Simulation summary

| Formula | Functional | Remark | Result |
|---|---|---|---|
| Ti5Al2C3 (0001) [R-3m] deposited on Cr3Si (111) [Pm-3n] | r2SCAN+rVV10 | - | separation work 4.75 J m⁻²; shortest interatomic distance across the interface 2.53 Å; contact potential Vc 0.0215 eV |
| bilayer Mn2NiSe4 | r2SCAN+rVV10 | this method failed a lab check: work of separation | interfacial work of separation 0.466 J m⁻² |
| P213 CoSi(111) on P-3m1 Ge2As2Te5(0001) | r2SCAN+rVV10 | this method failed a lab check: work of separation | separation work 1.47 J m⁻² |
| SrMg2As2 (0001) [P-3m1] deposited on CuPN2 (100) [I-42d] | r2SCAN+rVV10 | - | separation work 2.44 J m⁻²; shortest interatomic distance across the interface 2.04 Å; dipole potential step across the interface -1.74 eV |
| NiS (02-21) [R3m] deposited on LiZnP (110) [F-43m] | r2SCAN+rVV10 | this method failed a lab check: work of separation | separation work 1.10 J m⁻² |
| Fm-3m Li2S(111) on P63/mmc MoTe2(0001) | r2SCAN+rVV10 | - | separation work 0.272 J m⁻²; shortest interatomic distance across the interface 3.17 Å; dipole potential step across the interface -0.236 eV |
| LiPd (10-10) [P-6m2] deposited on TaN (100) [Fm-3m] | r2SCAN+rVV10 | - | separation work 2.31 J m⁻²; shortest interatomic distance across the interface 2.15 Å; contact potential Vc 1.40 eV |
| TaO2 (100) [P4_2/mnm] deposited on HfO2 (111) [Fm-3m], fit 2 | r2SCAN+rVV10 | this method failed a lab check: work of separation | separation work 1.67 J m⁻² |
| Zr3GeO8 (101) [I-42m] deposited on GaN (11-20) [P6_3mc], fit 2 | r2SCAN+rVV10 | - | separation work 1.97 J m⁻²; shortest interatomic distance across the interface 1.88 Å; dipole potential step across the interface 0.118 eV |
| Co (0001) in contact with MgO (001) (rock salt structure) | r2SCAN+rVV10 | this method failed a lab check: a work of adhesion's change between two substrates | ideal work of separation (W_sep) 0.970 J m⁻²; W_adh (upper limit 2 × metal surface energy) 0.974 J m⁻²; equilibrium wetting angle θeq 128 degrees |
| P-4m2 Si3Ge(110) [diamond structure (100)] on P63mc ZnO(11-20) | r2SCAN+rVV10 | - | separation work 2.71 J m⁻²; shortest interatomic distance across the interface 1.63 Å; dipole potential step across the interface -0.0356 eV |
| Pr2O2Se (01-11) [P-3m1] deposited on CuInS2 (101) [I-42d] | r2SCAN+rVV10 | - | separation work 0.674 J m⁻²; shortest interatomic distance across the interface 2.06 Å; dipole potential step across the interface -0.848 eV |
| Pt(111) on ZrSiO4(101) (zircon structure) | r2SCAN+rVV10 | this method failed a lab check: a work of adhesion's change between two substrates | ideal work of separation (W_sep) 1.14 J m⁻²; W_adh (upper limit 2 × metal surface energy) 1.14 J m⁻²; equilibrium wetting angle θeq 117 degrees |
| P42/mnm ZnF2(100) on Pnma CaSnO3(001) | r2SCAN+rVV10 | - | separation work 2.16 J m⁻²; shortest interatomic distance across the interface 1.88 Å; dipole potential step across the interface 1.45 eV |
| PbTiO3 (100) [Pm-3m] deposited on SnO (001) [P4/nmm] | r2SCAN+rVV10 | - | separation work 0.566 J m⁻²; shortest interatomic distance across the interface 3.06 Å; dipole potential step across the interface 0.896 eV |
| Pt2Ge (11-21) [P-62m] deposited on Au (111) [Fm-3m] | r2SCAN+rVV10 | - | separation work 2.39 J m⁻²; shortest interatomic distance across the interface 2.57 Å; contact potential Vc -0.112 eV |